rhombohedral Fr3Bi2Cl9 (R3m), gap: HSE06; the Bethe-Salpeter equation (on r2SCAN's bands); binding energy of the lowest singlet exciton by the Bethe-Salpeter equation: 1.062 eV; height of the first bright exciton above the lowest singlet: 150 meV; total oscillator strength of the first bright exciton: 0.48 per nm³; best-polarised oscillator strength of the first bright exciton: 0.7 per nm³; height of the lowest singlet exciton above the lowest triplet: 784.3 meV
tetragonal TlInTe2 (I4/mcm); DFT (r2SCAN); density: 6.99 g/cm³; energy above competing phases: -76 meV/atom; cohesive energy: 2.75 eV/atom
ScNiIr2B (P4/mbm); DFT (r2SCAN); bulk modulus: 237 GPa
cubic KAu2 (Fd-3m), spin-restricted; DFT (r2SCAN); shear modulus: 19 GPa; Young's modulus: 53 GPa
monoclinic Sr2CoRuO6 (C2/m); r2SCAN+rVV10; net moment: 0.0 μB/atom
EuTiBO5 (C2/c); DFT (r2SCAN); computed band gap: 0.6 eV
NaBaFe4As4 (Cmmm); DFT (r2SCAN); net moment: 0.0 μB/atom
AgNbSe2 (P63mc); r2SCAN+D4; net moment: 0.0 μB/atom
cubic Ta3Os (Pm-3n), pair: Os Ta; PET-MAD, in a cluster expansion on structures that the potential relaxed and DFT didn't; share of antisites at 1000 K by a learned potential's cluster expansion: 0.0 %; ordering energy by a learned potential's cluster expansion: 211 meV per atom
tetragonal Hg2SiTe4 (I-4); hybrid DFT (HSE06); computed band gap: 1.3 eV
triclinic TlSr2PoO6 (P-1); DFT (r2SCAN); net moment: 0.0 μB/atom
rhombohedral Ni2CoTeO6 (R3); DFT (r2SCAN); density: 6.35 g/cm³; energy above competing phases: 35 meV/atom; cohesive energy: 4.51 eV/atom
tetragonal ZrIn2 (I41/amd); DFT (r2SCAN); density: 8.02 g/cm³; energy above competing phases: -21 meV/atom; cohesive energy: 3.90 eV/atom; states at Fermi level: 0.32 per eV per atom
La13Sm3Mg4Cu4 (R3m); DFT-PBEsol (remark: 4f moments left out); net moment: 0.0 μB/atom
tetragonal Ac4NiMn3O12 (P4/m); r2SCAN+U; volume: 12 Å³/atom
orthorhombic CNSeI (Pnma); r2SCAN+D4; volume: 27 Å³/atom